First-principles data

With PBEsol, we obtain for W on Cu's site at the 1/2⟨110⟩ edge dislocation in Cu [Fm-3m] (Burgers vector 1/2⟨110⟩, line along ⟨112⟩, glide plane (111), one defect per 8.7 Å of line) a W nearest-neighbour distance at the dislocation core of 2.54 angstrom, a q_Löwdin(W) at the dislocation core of -0.57 e, a separation between the most favourable binding site and the centre of the dislocation core of 5.1 angstrom and a percentage excess in Voronoi volume at its preferred site in the pristine core of 3.7 %.

Calculations on Au-site W impurity at the 60° dislocation (b = 1/2⟨110⟩) in gold [Fm-3m, No. 225] (b = 1/2⟨110⟩, line direction ⟨110⟩, slip plane (111), defect spacing of 8.7 Å along the line) with PBEsol yield a W nearest-neighbour distance in bulk of 2.84 angstrom and a Löwdin charge of W in the bulk of -0.20 e.

With r2SCAN, we obtain for 90° Shockley partial dislocation with an W interstitial in silicon [Fd-3m, No. 227] (Burgers vector 1/6⟨112⟩, line along ⟨110⟩, glide plane (111), core structure: glide set, with the double-period reconstruction, one defect per 15.4 Å of line) a nearest-neighbour distance of W in the bulk, charge state 0 of 2.44 angstrom, a q_Löwdin(W), bulk, defect charge 0 of 0.04 e and a V_rel in bulk (charge state 0) of 2.5 Å³.

Calculations on W solute substituting for Pd at the edge dislocation with Burgers vector 1/2⟨110⟩ in palladium [Fm-3m, No. 225] (b = 1/2⟨110⟩, line direction ⟨112⟩, slip plane (111), defect spacing of 9.5 Å along the line) with PBEsol yield a W nearest-neighbour distance in bulk of 2.7 angstrom and a Löwdin charge of W in the bulk of 0.34 e.

With PBEsol, we obtain for W solute substituting for Ta at the screw dislocation with Burgers vector 1/2⟨111⟩ in tantalum [Im-3m, No. 229] (Burgers vector b = 1/2⟨111⟩, ξ = ⟨111⟩, linear defect density of 1 per 8.5 Å) a W nearest-neighbour distance in bulk of 2.8 angstrom and a Löwdin charge of W in the bulk of 0.12 e.